Simulation summary

α-cristobalite SiO₂(101) surface with 2.4 OSi(CH3)3 and 2.4 OH groups per nm², C atom (in a molecule with no bond to the surface; bonded to 3 H and O; one of 3 alike) of intact adsorbed SiPh(OMe)3, surface coverage 0.61 nm⁻² by HSE06 ΔSCF on r²SCAN+rVV10 geometries (remark: not checked against measurements; one of several forms of this termination) -> carbon 1s core-level binding-energy shift relative to C bonded to 3 H and O in gaseous C6H5Si(OCH3)3 -0.75 eV
gaseous TeH(hmds)⁺, doublet, cation of: (bis(trimethylsilyl)amido)hydridotellurium by ωB97X-D3(BJ) -> center–ligand internuclear distance R(Te–H) 1.657 Å, tellurium–nitrogen distance 1.926 Å, H–Te–N valence angle 96 deg
scission of surface-bound Ir(CH₂CHCH₂)(CO)₃ into surface-bound Ir(CO)₃ and CH₂CHCH₂ on Ir(111) predosed with O to 7.4 atoms/nm², surface cell area 1.61 nm² by optB88-vdW//rev-vdW-DF2 (remark: the same calculation in rev-vdW-DF2 missed its lab check on clean surfaces' barriers; a ligand is bound by another atom than usual; an adsorbed state may be short-lived; the barrier may be far too high, as the path may not begin at the reactant's lowest pose; a lower path, on which other bonds change too, may exist) -> energy barrier for the surface reaction from the adsorbed initial state 1.71 eV
interfacial Ni at coincident Cu(001)/TiN(001), most favorable segregation site, 1 solute per 0.83 nm², supercell with 13:9 surface cells, rotation angle 33.7°, in-plane strains in TiN of 1.5% and 1.5% by r²SCAN (remark: an idealized interface, with no sites tried inside the TiN) -> smallest Ni-N spacing around the Ni solute 1.87 Å, smallest Ni-Cu spacing around the Ni solute 2.38 Å, Bader partial charge of the Ni impurity atom -0.10 e, atomic magnetic moment of the Ni solute, Hirshfeld partitioning 0.00 Bohr magnetons, Voronoi volume VV of solute Ni 11.6 Å³
bare (110) surface of GaP, etch step *GaF2 + F2(g) → *GaF2-F + F (on 1 P), where F is shared with Ga (F2 splitting its F-F bond; once the site has reacted with 2 F2), 1.25 nm² surface cell by r²SCAN+rVV10 (remark: the molecule first splits at other atoms; the saddle covers only a later part of the step; so low a frequency is only rough) -> lower limit of the transition-state imaginary vibrational frequency 110 cm^-1
4H-carborundum (P6₃mc), Cl_C–Al_Si complex, 4H polytype, charge +1, spin 1/2, on the hexagonal site of C and the hexagonal site of Si, about Cs symmetry, nucleus: C with 4 Si at 1.88 to 1.89 Å, 4.39 Å from the atom with the most spin by DD-PBE0 on HSE06 geometries -> carbon-13 contact hyperfine coupling 22.6 MHz, dipolar part of the ¹³C hyperfine interaction, (A∥ − A_iso)/2 1.40 MHz, N↑ − N↓ in the atom's Voronoi cell 0.015 electrons
protolysis reaction Ga(C₂H₅)₃(g) + CH₃C(O)OH(g) → Ga(CH₃C(O)O)(C₂H₅)₂(g) + C₂H₆(g) by PW6B95-D3(BJ)//ωB97X-D3(BJ) -> enthalpy change of the reaction at 298 K -173.3 kJ mol⁻¹
hexagonal boron nitride, Be_B–Al_B complex, at the measured lattice, charge 0, spin 1/2, about C1 symmetry, nucleus: B with 3 N at 1.41 to 1.44 Å, 1.41 Å from the atom with the most spin by HSE06 (remark: in a test radical the isotropic part was over 25% off the all-electron value) -> principal ¹¹B hyperfine coupling constant of smallest magnitude -17.1 MHz, middle ¹¹B hyperfine tensor eigenvalue (ordered by magnitude) -26.4 MHz, boron-11 HFC principal value (largest in magnitude) -29.0 MHz, core polarisation term of the ¹¹B isotropic HFCC 2.20 MHz
hexagonal Al₃Ir (P6₃/mmc), structure type Na₃As, shear plane (0001), shear direction [1̄21̄0], other σij = 0 by RPBE (remark: the same calculation in r2SCAN missed its lab check; in r2SCAN an instability sets in before the peak) -> τ_ideal (true shear stress, first peak) 8.40 GPa
Si dangling bond (backed by two Si and one Ge) with B in place of the Si near the interface of SiO2 on Si0.5Ge0.5(001) strained to Si, at a depth of 0.8 Å in the Si₀.₅Ge₀.₅ from interface 2 by r²SCAN (remark: one site in one model; the same calculation in HSE06 missed its lab check) -> Fermi level position above the Si₀.₅Ge₀.₅ VBM where the stable charge state changes between 0 and -1 0.14 eV
adsorbed AlHI₂ → adsorbed AlI₂ + adsorbed H on η2-CuAl(001) with Al/Cu termination, lattice axes labelled so that b < c < a by harmonic transition-state theory on RPBE//rev-vdW-DF2 -> log10 of the rate constant of the forward reaction in s⁻¹ at 200 °C 5.9, log10 of the rate constant of the forward reaction in s⁻¹ at 300 °C 7.2, log10 of the rate constant of the forward reaction in s⁻¹ at 400 °C 8.2, log10 of the reverse rate constant in s⁻¹ at 300 °C, per site at unit coverages 8.7, reactive sticking coefficient at 300 °C (log10) 0.0
O_i in a-In₂O₃, site hosting a peroxo group at defect charge 0, one O bound to two In (2.16, 2.22 Å) and the other to three In (2.11, 2.33, 2.53 Å) by HISS (remark: a learned potential made the glass; not checked against measurements, and a related check on crystals missed; a single hole may be bound too weakly; one site in one model) -> defect correlation energy U_eff -0.67 eV
CO on S's site in free-standing monolayer 1T-HfS2 by dielectric-dependent range-separated hybrid r²SCAN (remark: the same atoms are lower as another defect; one charge is never the lowest in HSE06 (negative U); such values missed their lab check) -> (0/+) donor level above the valence band 1.24 eV, (0/+) donor level below the conduction band 1.81 eV, Fermi-level position of the +1/0 charge-state transition, with the vacuum level as zero -6.25 eV
cubic NiSi₂ (nickel disilicide) (Fm3̄m), Znᵢ defect by r²SCAN (remark: not checked against measurements; it pushes an atom of Si off its site) -> Zn defect formation energy (reference: elemental bulk Zn) 3.84 eV
amorphous ternary oxide containing gallium and zinc in a mole ratio of 1 to 2, Zn atom (bonded to 4 O; 2.46 Å from the defect) at an O vacancy (charge 0; the missing O was bonded to 1 Ga and 3 Zn; nearest metals Zn at 1.4 Å, Ga at 1.7 Å, Zn at 2.5 Å, Zn at 2.7 Å and Zn at 2.8 Å) by HSE06 on r²SCAN geometries (remark: such values missed their lab check; a learned potential made the glass) -> ⁶⁷Zn NQCC (C_Q) 39.5 MHz
aqueous reaction Si(NH2)3(NHSi(OH)3) + H3PO4 → Si(NH2)4 + Si(OH)3(OP(O)(OH)2), 1 M undissociated species in pure water, implicit solvent only by LC-ωPBE-D3(BJ)/SMD//B3LYP-D4 (remark: checked against only a few measurements) -> reaction Gibbs energy ΔrG at 25 °C -20.7 kJ mol⁻¹